DFT results

Task: estimate the rev-vdW-DF2//r²SCAN+rVV10 result for the reaction O(g) → O(surface) on Ge(100)-(2×1), with one H on each dimer atom, after adsorbing 18.8 O per nm² (1.28 nm² cell) (remark: r2SCAN+rVV10 missed its lab check on metals; a rebuilt layer, which a real surface needn't reach).
Answer: ΔEr averaged over coverage from 0 to this value -5.65 eV

Q: What does DD-PBE0 on r²SCAN geometries give for a single Ag impurity atom in fluorosilicate glass (FSG) (SiOF) with 7% F (in charge state 0, mean value across supercells) (remark: not checked against measurements; the glass is a bond-switching model)?
A: The Em for migration 10 Å away from the lowest-energy site is 1.05 eV.